Q: What does r2SCAN+U give for Fe2Sr2O5 in Fmmm, #69?
A: The logarithmic volume derivative of the magnetic moment is 0.08 and the bulk modulus is 120 GPa.